DFT results

Task: estimate the scalar-relativistic LDA result for an isolated pair of neutral Sn and Ta atoms (lowest electronic state found, head-on collision, by centre-of-mass energy) (remark: not checked against measurements).
Answer: minimum internuclear distance at a collision energy of 300 eV 0.979 Å, minimum internuclear distance at a collision energy of 1000 eV 0.736 Å and minimum internuclear distance at a collision energy of 3000 eV 0.543 Å

Task: estimate the scalar-relativistic r²SCAN result for an isolated pair of neutral Ru and I atoms (lowest electronic state found, head-on collision, by centre-of-mass energy) (remark: not checked against measurements).
Answer: minimum internuclear distance at a collision energy of 1 eV 1.950 Å, minimum internuclear distance at a collision energy of 3 eV 1.873 Å, minimum internuclear distance at a collision energy of 10 eV 1.712 Å, minimum internuclear distance at a collision energy of 30 eV 1.502 Å, minimum internuclear distance at a collision energy of 100 eV 1.230 Å and minimum internuclear distance at a collision energy of 300 eV 0.973 Å